| Crystal | System | Method | Remark | Bond length W-H [Å] | Shortest bond length W-W [Å] | Longest bond length W-W [Å] | Bond length W-C (to the adsorbate) [Å] |
|---|---|---|---|---|---|---|---|
| bare W(110) surface | surface W atom (bonded to H and 10 W, and to C of the adsorbate; level with the adsorbate-free surface's top heavy atom; one of 3 alike) beside the adsorbed product of the step C5H5* → C5H4* + H* (earlier: Cp is adsorbed alone), θ = 0.88 nm⁻² | r2SCAN+rVV10 | the product may have lower forms | 2.21 | 2.64 | 3.19 | 2.47 |